Within HSE, K2GeMoN4 [I-4, no. 82] is found to have a V/N of 16.6 A^3/atom.
Within HSE, ZrSnO4 [I41md] is found to have a V/N of 12.4 A^3/atom.